Crystal; Space group; Method; Result
CaMg₃Zn₈; R3m, rhombohedral; r2SCAN; "mean Bader basin volume (Ca) 13.4 Å³; mean Bader basin volume (Mg) 7.1 Å³; mean Bader basin volume (Zn) 21.1 Å³"
CaPt₃Ga₂; P6/mmm, hexagonal; r2SCAN; "mean Bader basin volume (Ca) 13.9 Å³; mean Bader basin volume (Pt) 22.5 Å³; mean Bader basin volume (Ga) 12.7 Å³"
K₂AgYCl₆; P2₁/c, monoclinic; r²SCAN+rVV10; "mean Bader basin volume (K) 20.9 Å³; mean Bader basin volume (Ag) 19.3 Å³; mean Bader basin volume (Y) 13.8 Å³; mean Bader basin volume (Cl) 32.5 Å³"
CsYP₂O₇; P2₁/c, monoclinic; r2SCAN; "mean Bader basin volume (Cs) 37.1 Å³; mean Bader basin volume (Y) 12.6 Å³; mean Bader basin volume (P) 2.8 Å³; mean Bader basin volume (O) 17.6 Å³"
MoGaGe; Fdd2, orthorhombic; r2SCAN; "mean Bader basin volume (Mo) 15.8 Å³; mean Bader basin volume (Ga) 13.4 Å³; mean Bader basin volume (Ge) 15.9 Å³"
FeCo7; P4/mmm; r2SCAN; "mean Bader basin volume (Fe) 10.6 Å³; mean Bader basin volume (Co) 11.0 Å³"
EuHg2; P6/mmm; r2SCAN; "mean Bader basin volume (Eu) 21.4 Å³; mean Bader basin volume (Hg) 29.3 Å³"
Mg₃IrPt₂In₃; P-62m, hexagonal; r2SCAN; "mean Bader basin volume (Mg) 6.1 Å³; mean Bader basin volume (Ir) 26.4 Å³; mean Bader basin volume (Pt) 30.4 Å³; mean Bader basin volume (In) 20.2 Å³"
ZrTaSn; P4/nmm, tetragonal; r2SCAN; "mean Bader basin volume (Zr) 17.2 Å³; mean Bader basin volume (Ta) 18.8 Å³; mean Bader basin volume (Sn) 27.4 Å³"
LaPdAuSn₂; I-4m2, tetragonal; r2SCAN; "mean Bader basin volume (La) 24.5 Å³; mean Bader basin volume (Pd) 22.3 Å³; mean Bader basin volume (Au) 25.1 Å³; mean Bader basin volume (Sn) 23.6 Å³"
Ca6Rh2Pd; Immm; r2SCAN; "mean Bader basin volume (Ca) 17.9 Å³; mean Bader basin volume (Rh) 42.4 Å³; mean Bader basin volume (Pd) 48.8 Å³"
Cs2TlCoF6; Immm; r²SCAN+U; "mean Bader basin volume (Cs) 34.3 Å³; mean Bader basin volume (Tl) 26.1 Å³; mean Bader basin volume (Co) 7.2 Å³; mean Bader basin volume (F) 15.1 Å³"
Ca₃Cu₂; Cmc2₁, orthorhombic; r²SCAN+rVV10; "mean Bader basin volume (Ca) 20.8 Å³; mean Bader basin volume (Cu) 34.5 Å³"
NbV₂; Fd-3m, cubic; r2SCAN; "mean Bader basin volume (Nb) 17.3 Å³; mean Bader basin volume (V) 14.0 Å³"
RbLu(SeO3)2; P63mc; r2SCAN; "mean Bader basin volume (Rb) 26.2 Å³; mean Bader basin volume (Lu) 11.8 Å³; mean Bader basin volume (Se) 16.3 Å³; mean Bader basin volume (O) 16.7 Å³"
Co2AlSi; P4/mmm; r2SCAN; "mean Bader basin volume (Co) 13.7 Å³; mean Bader basin volume (Al) 4.2 Å³; mean Bader basin volume (Si) 11.7 Å³"